First-principles data

Sr₄Pd₃Ge (Pmm2, no. 25) | r²SCAN | mean interband ε″ (800–2500 nm): 21
Ba₃TeSe₂ (P3̄m1, no. 164) | r2SCAN+rVV10 | 4p orbital population per Se atom (occupied states): 5.5 | barycentre of the filled part of the Se 4p band referenced to the valence band edge Ev: -1.22 eV
Cs₂HgBiH (P2₁/m, no. 11) | r2SCAN+rVV10 | 5p orbital population per Cs atom (occupied states): 6.0 | barycentre of the filled part of the Cs 5p band referenced to the valence band edge Ev: -9.46 eV | 5d orbital population per Hg atom (occupied states): 9.9 | barycentre of the filled part of the Hg 5d band referenced to the valence band edge Ev: -7.09 eV | 6s orbital population per Bi atom (occupied states): 1.9 | barycentre of the filled part of the Bi 6s band referenced to the valence band edge Ev: -9.93 eV
Cs3Mn4P12O36 (Cm) | HSE | theoretical band-gap energy: 1.52 eV
Eu₃Ga₂As₄ (C2/c, no. 15) | r2SCAN+rVV10 | 5d orbital population per Eu atom (occupied states): 1.4 | 4f orbital population per Eu atom (occupied states): 6.9 | mean energy of the filled europium 4f states measured from the Fermi level: -0.45 eV | 4s orbital population per Ga atom (occupied states): 1.0 | mean energy of the filled gallium 4s states measured from the Fermi level: -7.96 eV | 4p orbital population per Ga atom (occupied states): 1.8
CsAtF₂ (R3̄m, no. 166) | r2SCAN shifted to the HSE06 gap | long-wavelength index of refraction: 1.61 | ε_inf: 2.61 | n(589 nm): 1.64 | birefringence in the long-wavelength limit: 0.146 | birefringence at 589 nm: 0.156 | Abbe number (νd): 32
VRu₄Ga₃ (I4/mmm, no. 139) | r²SCAN | absolute value of eQV_zz/h at the ruthenium nucleus: 7.42 MHz | max. NQR freq. (Ru): 2.18 MHz
Li₄PbGeO₆ (C2, no. 5) | r2SCAN shifted to the HSE06 gap | long-wavelength index of refraction: 1.92 | ε_inf: 3.68 | n(589 nm): 1.96 | birefringence in the long-wavelength limit: 0.097 | birefringence at 589 nm: 0.108 | Abbe number (νd): 28
Zr₃NiRhAuZn₃ (P6̄, no. 174) | r²SCAN | 11 component of the elastic stiffness tensor in Voigt notation: 218 GPa | 12 component of the elastic stiffness tensor in Voigt notation: 106 GPa | 13 component of the elastic stiffness tensor in Voigt notation: 122 GPa | 33 component of the elastic stiffness tensor in Voigt notation: 162 GPa | 44 component of the elastic stiffness tensor in Voigt notation: 66.8 GPa
ReO3-type UO₃ | r²SCAN | avg. Bader charge (U): 3.09 e | avg. Bader charge (O): -1.03 e
CaPd₆Sn (P6̄m2, no. 187) | r²SCAN | average Bader volume of Ca: 11.2 Å3 | average Bader volume of Pd: 17.4 Å3 | average Bader volume of Sn: 16.3 Å3
SrCoIrO₆ (P312, no. 149) | r2SCAN+U | Drude plasma energy ħΩ_p: 0.38 eV | rms band velocity at the Fermi level: 0.66 ×10⁵ m/s | ρ0λ product: 246 ×10⁻¹⁶ Ω m² | lowest plasma frequency ωp: 0.21 eV | ħω_p (max): 0.44 eV | figure of merit ρλ along the optimal transport axis: 188 ×10⁻¹⁶ Ω m²
Y₃GeOS (P2₁/m, no. 11) | r²SCAN | Drude plasma energy ħΩ_p: 2.31 eV | rms band velocity at the Fermi level: 4.08 ×10⁵ m/s | ρ0λ product: 39.3 ×10⁻¹⁶ Ω m² | lowest plasma frequency ωp: 1.80 eV | ħω_p (max): 2.56 eV | figure of merit ρλ along the optimal transport axis: 33.1 ×10⁻¹⁶ Ω m²
Pt₁₂Ga₃Sn (P4/mmm, no. 123) | r²SCAN | CIELAB lightness: 84 | CIELAB red-green coordinate a*: 0.00 | CIE b*: -1 | C*ab: 1
KNaB₁₂H₁₂ (P1, no. 1) | r²SCAN | me* at 28° from [11̄1̄]: 0.52 m₀ | me* at 8° from [11̄1]: 0.55 m₀ | me* at 10° from [110]: 0.59 m₀
LaMn₃Si₂ (C2/m, no. 12) | r²SCAN | Si–Si nearest-neighbor distance: 2.43 Å | first-neighbor distance r(Mn–Si): 2.48 Å | first-neighbor distance r(La–Si): 3.14 Å